Relaxed structures from a DFT study of a Ga vacancy near the interface of HfO2 on GaN(0001)

They can include metastable forms and reference structures, such as a clean host or a free molecule. Learned potentials proposed many of the starting structures, and made any amorphous part.

A periodic cell (Ga149H8Hf72N150O146, charge +4, net moment 1 μB), relaxed in HSE06:
525
Lattice="11.037 11.47 0 -11.92 11.47 0 0.3635 -0.1144 23.3649" pbc="T T T"
N -2.551 2.618 0.051
N -6.603 6.398 0.138
N 4.884 6.41 0.136
N -1.216 7.883 0.102
N -10.494 10.272 0.116
N 1.001 10.273 0.112
N -5.2 11.907 0.087
N 6.283 11.899 0.084
N -2.989 14.079 0.082
N -6.159 14.89 0.1
N 5.338 14.863 0.055
N 2.117 15.463 0.122
N -1.662 19.353 0.072
N 0.575 1.623 0.157
N 2.569 4.015 0.156
N -0.53 4.747 0.157
N 1.857 7.065 0.249
N -4.482 8.642 0.212
N 7.012 8.642 0.218
N -7.323 9.352 0.222
N 4.175 9.355 0.226
N 0.138 13.082 0.157
N -0.947 16.203 0.15
N 1.388 18.507 0.168
N -3.474 5.652 0.263
N -2.15 10.941 0.327
N 9.337 10.945 0.314
N -8.271 12.472 0.324
N -3.908 17.117 0.276
N 3.23 12.465 0.361
Ga 0.552 8.46 0.736
Ga -2.659 9.088 0.719
Ga 3.925 16.045 0.726
Ga 0.108 19.915 0.705
Ga -3.086 20.564 0.711
Ga -0.771 2.93 0.791
Ga -3.93 3.802 0.776
Ga 4.369 4.599 0.757
Ga 1.234 5.283 0.83
Ga -1.657 6.126 0.84
Ga -5.637 10.089 0.85
Ga 5.849 10.093 0.847
Ga -8.688 10.612 0.759
Ga 2.805 10.612 0.766
Ga -3.437 12.323 0.803
Ga 8.046 12.331 0.785
Ga -1.196 14.388 0.811
Ga -4.382 15.27 0.789
Ga 0.814 16.738 0.82
Ga -2.081 17.595 0.825
Ga -6.539 13.117 0.852
Ga 4.956 13.109 0.867
Ga -9.682 13.693 0.902
Ga 1.809 13.684 0.9
Ga 3.099 19.083 0.923
Ga -4.847 6.867 0.956
Ga 3.587 7.645 0.955
Ga -11.816 11.42 0.979
Ga -0.335 11.408 0.971
Ga -5.28 18.339 0.964
N 0.51 8.403 2.727
N -2.597 9.139 2.719
N 4.01 16.04 2.72
N 0.075 19.869 2.707
N -3.024 20.613 2.716
N -0.803 3.004 2.779
N -3.901 3.816 2.751
N 4.445 4.586 2.757
N 1.347 5.319 2.787
N -1.706 6.106 2.789
N -5.652 9.977 2.798
N 5.838 9.981 2.801
N -8.744 10.676 2.751
N 2.739 10.673 2.76
N -3.452 12.234 2.761
N 8.033 12.236 2.751
N -6.546 13.013 2.789
N 4.947 13.013 2.798
N -9.65 13.728 2.834
N 1.831 13.728 2.831
N -1.242 14.473 2.782
N -4.343 15.285 2.761
N 0.92 16.789 2.773
N -2.135 17.578 2.78
N 3.139 19.092 2.836
N -4.812 6.855 2.854
N 3.591 7.628 2.878
N -0.373 11.424 2.868
N -5.249 18.327 2.871
N -0.812 22.897 2.877
Ga -2.574 2.537 3.41
Ga 2.687 4.057 3.402
Ga -0.408 4.798 3.417
Ga -3.46 5.585 3.435
Ga 1.786 7.107 3.4
Ga -1.262 7.898 3.384
Ga -4.344 8.665 3.409
Ga 7.149 8.678 3.4
Ga -7.42 9.422 3.402
Ga 4.073 9.441 3.411
Ga -10.494 10.148 3.414
Ga 0.984 10.154 3.415
Ga -2.164 10.911 3.404
Ga 9.317 10.919 3.408
Ga -5.211 11.745 3.424
Ga 6.281 11.75 3.43
Ga -8.309 12.451 3.409
Ga 3.179 12.457 3.402
Ga -3.013 14.004 3.41
Ga -6.118 14.797 3.39
Ga 5.364 14.802 3.4
Ga 2.263 15.528 3.401
Ga -0.83 16.269 3.405
Ga -3.885 17.052 3.424
Ga 4.452 17.8 3.431
Ga 1.355 18.577 3.401
Ga -1.688 19.372 3.381
Ga 0.501 1.756 3.463
Ga 4.901 6.335 3.457
Ga 0.067 13.22 3.456
N 0.503 1.755 5.412
N 2.702 4.044 5.368
N -0.389 4.804 5.386
N -3.459 5.576 5.388
N 4.925 6.34 5.441
N 1.802 7.097 5.375
N -1.268 7.875 5.351
N -4.34 8.634 5.367
N 7.157 8.648 5.364
N -7.425 9.394 5.36
N 4.068 9.414 5.375
N 0.959 10.157 5.367
N -2.144 10.913 5.361
N 9.334 10.921 5.37
N -5.215 11.699 5.37
N 6.276 11.696 5.378
N -8.31 12.453 5.368
N 3.179 12.459 5.356
N 0.067 13.221 5.397
N -3.015 13.989 5.378
N 8.463 13.983 5.38
N -6.105 14.759 5.354
N 5.379 14.759 5.359
N 2.281 15.522 5.36
N -0.813 16.273 5.37
N -3.886 17.041 5.383
N 4.481 17.806 5.376
N 1.382 18.572 5.364
N -1.692 19.351 5.358
N 0.521 21.625 5.372
Ga 3.56 7.649 5.933
Ga 2.277 2.248 5.994
Ga -0.823 3.029 6.039
Ga 4.466 4.515 5.954
Ga 1.372 5.304 6.005
Ga -1.698 6.098 6.013
Ga -4.79 6.855 6.007
Ga 0.476 8.388 5.992
Ga -2.585 9.138 6.02
Ga 8.913 9.151 6.028
Ga -5.662 9.903 5.989
Ga 5.841 9.914 6.008
Ga -8.748 10.66 5.987
Ga 2.721 10.684 5.974
Ga -0.38 11.429 5.988
Ga 11.103 11.425 5.991
Ga -3.448 12.191 5.997
Ga 8.03 12.199 6.025
Ga -6.54 12.962 5.977
Ga 4.948 12.964 5.983
Ga 1.846 13.73 5.973
Ga -1.249 14.498 6.018
Ga -4.34 15.255 6.001
Ga 7.143 15.261 6.007
Ga 4.051 16.024 5.988
Ga 0.955 16.788 5.991
Ga -2.111 17.564 5.994
Ga -5.18 18.344 5.96
Ga 3.155 19.082 5.987
Ga 0.072 19.847 6.003
N 4.478 4.536 7.946
N 3.57 7.617 7.948
N 0.474 8.384 7.948
N -5.663 9.884 7.94
N -8.748 10.651 7.939
N 2.717 10.661 7.917
N -0.376 11.436 7.946
N 4.968 12.914 7.936
N -6.527 12.952 7.931
N 1.851 13.714 7.923
N 4.072 16.007 7.932
N 2.291 2.249 7.957
N -0.812 3.026 8.02
N 1.392 5.289 7.989
N -1.693 6.09 7.981
N -4.786 6.846 7.973
N 6.717 6.854 7.968
N -2.578 9.133 7.984
N 8.909 9.142 8.001
N 5.845 9.861 7.972
N 11.104 11.431 7.952
N -3.442 12.168 7.952
N 8.031 12.166 7.99
N -1.241 14.492 7.996
N -4.349 15.244 7.972
N 7.158 15.244 7.967
N 0.967 16.776 7.962
N -2.116 17.551 7.96
N 3.162 19.065 7.952
N 0.076 19.84 7.967
Ga 4.928 6.341 8.171
Ga 1.783 7.106 8.502
Ga 4.05 9.406 8.518
Ga 0.949 10.169 8.548
Ga -8.291 12.43 8.534
Ga 3.186 12.445 8.531
Ga 5.381 14.707 8.539
Ga 2.315 15.488 8.531
Ga 0.523 1.728 8.584
Ga 2.728 4.015 8.591
Ga -0.396 4.827 8.642
Ga -3.461 5.571 8.595
Ga -4.342 8.631 8.627
Ga -7.419 9.377 8.575
Ga -2.115 10.903 8.627
Ga 6.274 11.637 8.634
Ga -5.209 11.651 8.558
Ga 0.104 13.197 8.582
Ga -3.015 13.94 8.558
Ga 8.45 13.943 8.606
Ga -6.126 14.724 8.566
Ga -0.791 16.283 8.594
Ga -3.879 17.032 8.566
Ga 4.484 17.789 8.588
Ga 1.404 18.564 8.577
Ga -1.688 19.337 8.605
Ga 0.516 21.641 8.559
Ga -1.28 7.864 8.658
Ga 7.167 8.621 8.685
Ga 9.369 10.924 8.655
O 1.567 7.066 10.369
N 4.102 9.632 10.434
N -7.427 9.367 10.53
N 0.95 10.162 10.491
N -5.185 11.607 10.507
N -8.262 12.421 10.468
N 3.203 12.449 10.458
N -3.021 13.906 10.526
N -6.146 14.7 10.522
N 5.391 14.66 10.469
N 2.366 15.463 10.471
N -3.809 16.977 10.495
N 0.514 21.659 10.506
N 0.532 1.735 10.562
N 2.736 3.987 10.571
N -3.48 5.552 10.555
N -1.285 7.858 10.636
N -4.347 8.627 10.585
N -2.087 10.901 10.596
N 9.411 10.962 10.639
N 6.289 11.558 10.616
N 0.136 13.199 10.567
N 8.447 13.906 10.591
N -0.732 16.256 10.622
N 4.46 17.771 10.561
N 1.388 18.548 10.566
N -1.673 19.325 10.564
N -0.396 4.835 10.654
N 4.535 6.586 10.719
N 7.234 8.6 10.665
Ga -4.352 15.211 10.998
Ga -0.818 3.011 11.075
Ga 1.42 5.311 11.111
Ga -4.799 6.847 11.145
Ga 0.476 8.434 11.12
Ga -8.742 10.649 11.097
Ga 2.676 10.721 11.119
Ga -6.486 12.837 11.136
Ga -9.614 13.602 11.12
Ga 1.938 13.713 11.116
Ga -1.242 14.447 11.052
Ga 7.111 15.219 11.058
Ga 4.119 15.944 11.132
Ga 1.093 16.708 11.104
Ga 0.084 19.891 11.071
Ga -5.688 9.874 11.247
Ga -0.337 11.416 11.246
Ga -3.457 12.099 11.158
Ga 4.966 12.891 11.155
Ga -2.031 17.525 11.204
Ga 3.153 19.077 11.166
Ga -1.784 6.106 11.346
Ga -2.599 9.135 11.345
Ga 9.025 9.207 11.338
Ga 5.81 9.775 11.338
Ga 11.171 11.44 11.298
Ga 8.001 12.114 11.277
N 4.014 7.199 11.456
Ga -7.552 15.487 11.514
Ga -4.47 18.404 11.555
O 2.08 5.741 12.735
O -4.471 15.041 12.832
O -0.879 2.84 12.944
O 6.357 6.59 12.911
H 9.001 9.237 12.893
H -2.635 9.252 12.901
O -8.876 10.825 12.914
O 2.524 10.981 12.908
O 4.902 12.657 12.945
O -1.367 14.279 12.91
O 7.071 15.137 12.92
O 1.619 16.69 12.927
O -2.849 17.899 12.882
O -5.052 6.818 12.994
O 0.816 8.595 12.968
O 5.326 9.268 13.037
O -6.481 12.66 12.952
O -9.426 13.47 12.993
O 2.059 13.823 13.021
O 4.374 15.648 12.973
O 0.165 20.044 12.955
O -5.832 9.858 13.105
O -0.11 11.536 13.115
O -3.619 12.061 13.09
O 2.94 19.277 13.051
O -2.18 6.253 13.156
O -11.516 11.56 13.178
O 7.862 12.119 13.27
O -7.231 15.52 13.272
Hf 1.092 18.468 13.844
Hf 0.236 13.398 13.95
Hf -3.143 13.892 13.882
Hf 0.708 2.056 14.039
Hf 1.283 6.931 14.019
Hf 8.418 14.006 13.95
Hf -5.029 5.048 14.113
Hf -7.979 12.281 14.088
Hf -5.414 16.379 14.1
Hf -6.338 7.971 14.153
Hf 3.471 12.329 14.174
Hf -10.319 10.117 14.273
Hf 2.893 15.796 14.347
Hf 5.633 7.949 14.427
Hf 1.248 10.215 14.392
O 4.733 6.133 14.606
Hf -4.619 11.002 14.607
O -0.585 17.424 14.565
O 4.245 17.467 14.617
O 1.612 3.695 14.799
O -0.13 5.849 14.763
O 7.173 9.178 14.937
O -3.302 15.685 14.917
Hf -2.557 17.713 14.935
O -4.697 8.962 14.977
O -2.763 4.16 15.118
Hf 3.699 4.462 15.148
Hf -2.117 6.117 15.101
Hf 7.147 11.299 15.079
O 1.366 12.278 15.157
O 0.981 14.879 15.172
O 3.089 10.554 15.256
O -8.66 10.694 15.326
O -1.553 13.391 15.326
O -1.084 1.952 15.368
O 1.912 17.353 15.393
O -4.648 17.875 15.444
O 0.995 19.713 15.422
O 2.393 6.046 15.5
O 1.484 8.348 15.519
O -6.345 11.753 15.528
O -4.214 13.238 15.539
O 3.476 14.022 15.48
O -4.101 6.388 15.646
O 5.168 12.002 15.575
O -10.527 12.513 15.614
O -7.994 13.763 15.616
O 7.405 13.258 15.74
O -0.227 10.148 15.773
O -6.177 15.528 15.786
O 5.547 15.576 15.825
O -0.583 21.586 15.799
O -2.989 10.692 15.865
O -7.282 8.4 16.015
O 4.423 8.494 16.108
O 8.783 10.873 16.116
O -2.211 19.382 16.155
Hf 0.756 4.801 16.341
O -1.813 7.836 16.349
Hf 0.175 16.402 16.273
Hf -1.28 11.652 16.639
Hf -3.73 8.757 16.691
Hf 10.698 11.796 16.737
O -2.064 16.73 16.711
Hf 8.05 8.973 16.761
Hf -5.999 13.583 16.779
Hf 5.489 13.773 16.8
Hf -2.693 14.597 16.839
O -1.344 4.966 16.895
Hf -7.341 10.332 16.856
Hf 4.282 10.544 16.867
Hf -2.18 3.028 17.005
Hf 3.015 7.318 16.968
O 6.389 10.307 17.039
Hf 2.495 18.566 16.973
O 2.66 4.198 17.062
O -5.274 10.116 17.145
Hf 2.026 13.68 17.068
O 4.572 5.835 17.203
Hf -0.018 8.613 17.219
Hf -9.452 13.543 17.221
Hf -0.415 20.046 17.177
O 0.317 3.122 17.316
O 1.905 15.8 17.346
O 4.129 17.312 17.294
O 0.249 18.047 17.44
Hf -4.88 5.494 17.451
O 0.643 6.488 17.498
O 0.3 12.758 17.506
O -4.513 14.982 17.512
Hf -5.304 16.985 17.46
O -0.696 15.184 17.648
O 7.036 14.934 17.69
O -8.285 11.928 17.822
O 3.044 11.991 17.764
O 1.622 20.359 17.844
O 6.994 7.553 17.854
O 1.985 8.903 17.925
O -4.748 7.528 17.98
O -2.216 12.964 17.968
O 1.081 0.898 18.146
O -0.898 10.27 18.145
O 9.5 12.893 18.098
O 3.925 14.3 18.148
O -7.534 14.23 18.242
O -1.244 21.64 18.188
O 5.571 12.313 18.323
O -5.721 12.376 18.386
O -3.042 5.965 18.664
O -3.288 9.509 18.679
O 8.221 9.604 18.722
Hf 3.732 4.726 18.821
Hf -1.096 5.813 18.788
O 4.482 9.773 18.774
Hf 3.296 16.206 18.819
Hf -1.626 17.031 18.801
O -3.585 17.227 18.794
O -7.047 9.806 18.853
O 3.051 6.723 18.985
O 2.569 18.174 19.046
O -0.806 7.805 19.129
O -1.557 19.072 19.052
Hf -5.085 10.524 19.161
Hf 6.403 10.568 19.196
Hf -0.48 13.753 19.192
O -6.159 16.374 19.236
Hf 0.094 2.307 19.274
O 1.558 14.263 19.338
O 5.356 16.354 19.263
O 2.042 3.259 19.355
O -1.299 3.848 19.422
Hf -8.621 8.895 19.729
Hf 2.887 8.917 19.735
Hf -7.534 12.524 19.719
Hf 3.858 12.568 19.682
O -1.931 15.192 19.677
Hf -3.964 19.061 19.741
Hf -3.67 7.595 19.791
Hf -1.816 10.433 19.947
Hf 9.707 10.531 19.938
O -0.492 12.015 20.269
O 6.485 8.907 20.44
O 2.435 10.74 20.373
O -3.508 11.606 20.428
O 7.901 11.661 20.401
O -0.156 0.65 20.491
O -5.057 8.935 20.507
O -9.002 10.688 20.48
O 5.293 11.504 20.748
O 5.126 13.945 20.69
O -6.134 11.49 20.774
O -6.348 13.94 20.754
O 0.876 16.603 20.848
O 0.926 19.338 20.851
O 3.872 4.736 20.983
O -1.457 5.964 20.955
O 1.465 7.975 20.953
O -2.404 8.682 20.976
O 3.422 16.148 20.958
O -1.912 17.398 21.012
O -2.832 20.25 20.989
O 1.306 5.296 21.096
O -7.479 7.884 21.112
O 4.077 7.92 21.081
O -9.078 13.041 21.144
O -0.665 21.321 21.126
O -4.627 6.438 21.208
O 7.511 14.922 21.206
Hf -5.791 15.86 21.169
Hf 5.672 15.859 21.163
O -5.016 17.918 21.185
O 0.136 2.963 21.282
Hf -0.558 7.837 21.313
O -0.304 9.868 21.255
O 2.496 12.985 21.307
O -0.337 14.306 21.296
O -4.013 14.895 21.289
Hf -1.065 19.288 21.273
Hf 2.098 3.463 21.497
Hf -4.756 12.792 21.503
Hf 6.676 12.817 21.507
Hf 1.6 14.813 21.471
Hf 2.195 17.891 21.488
Hf -1.512 4.013 21.605
Hf 2.713 6.506 21.607
Hf -10.459 11.409 21.615
Hf 1.016 11.414 21.598
Hf -1.964 15.427 21.697
Hf -5.744 8.03 22.128
Hf 5.818 8.025 22.079
H -3.241 5.785 22.645
H -1.694 10.84 22.682
H 9.791 10.86 22.669
H -7.937 12.461 22.676
H 3.543 12.458 22.712
H -3.673 17.247 22.655
